First-principles data

compound  space group  case  theory  remark  overall reaction energy, normalized per atom removed [eV]
α-AlF3(01-12) at its sixfold-coordinated site  -  reaction Al* + 3 F* + 2 Hacac(g) → Al vacancy + AlF(acac)2(g) + 2 HF(g) at a top Al atom (originally bonded to 6 F), periodic surface cell, 1.92 nm² in area  RPBE//r2SCAN+rVV10  r2SCAN+rVV10 missed its lab check on which materials etch  2.80
LaCl3 in its bulk form  P63/m  etch reaction LaCl3(s) + 2 PEt3(g) → LaCl3(PEt3)2(g)  RPBE//r2SCAN+rVV10  only r2SCAN+rVV10 has a lab check's verdict  0.05
fluorinated monoclinic HfO2(-111), with 18.3 F per nm²  -  reaction Hf* + 4 F* + 2 SiH4(g) → Hf vacancy + HfH2F2(g) + 2 SiH3F(g) at a top Hf atom (originally bonded to 6 F; already out on the surface, 6.3 Å from its lattice site), in a rebuilt form of the surface, 1.31 nm² cell  r2SCAN+rVV10  this method missed its lab check on which materials etch; the surface has many rebuilt forms, and lower ones may exist; the surface is metastable, as it has a lower form  4.79
fluorinated α-Al2O3(0001), with 15.3 F per nm²  -  reaction Al* + 3 F* + N2H4(g) → Al vacancy + AlF3(N2H4)(g) at a top Al atom (originally bonded to 3 O and 3 F), 1.37 nm² cell  ωB97M-V//r2SCAN+rVV10  not checked against measurements  2.86
ScF3(100) surface at a six-coordinate site  -  reaction Sc* + 3 F* + 3 SiBr4(g) → Sc vacancy + ScBr3(g) + 3 SiFBr3(g) at a top Sc atom (originally bonded to 6 F), periodic surface cell, 1.62 nm² in area  HSE06-D3(BJ)//r2SCAN+rVV10  r2SCAN+rVV10 missed its lab check on which materials etch; includes a rearrangement of the surface; the vacancy's form may be peculiar to r2SCAN+rVV10  3.95
HfF4(-111)  -  reaction Hf* + 4 F* + 2 HCl(g) → Hf vacancy + HfF2Cl2(g) + 2 HF(g) at a top Hf atom (originally bonded to 6 F), 1.78 nm² cell  ωB97M-V//r2SCAN+rVV10  r2SCAN+rVV10 missed its lab check on which materials etch  3.31
β-ZrF4 (-111) surface  -  reaction Zr* + 4 F* + 3 HCOOH(g) → Zr vacancy + ZrF(HCOO)3(g) + 3 HF(g) at a top Zr atom (originally bonded to 6 F), periodic surface cell, 1.80 nm² in area  HSE06-D3(BJ)//r2SCAN+rVV10  r2SCAN+rVV10 missed its lab check on which materials etch  3.02
GaF3(01-12) at its fivefold site  -  reaction Ga* + 3 F* + 3 C2H6(g) → Ga vacancy + Ga(C2H5)3(g) + 3 HF(g) at a top Ga atom (originally bonded to 5 F), 2.01 nm² cell  ωB97M-V//r2SCAN+rVV10  r2SCAN+rVV10 missed its lab check on which materials etch  7.55